Simulation summary

Calculations on HfInCuS3 (P21/m, no. 11) with r2SCAN yield a shear modulus G of 17.2 GPa, a modulus of elasticity in tension of 45.3 GPa, a Poisson ratio (ν) of 0.31, a crystal density of 5.74 g cm⁻³, a bulk modulus B of 36.5 GPa and an elastic anisotropy (universal index) of 5.7.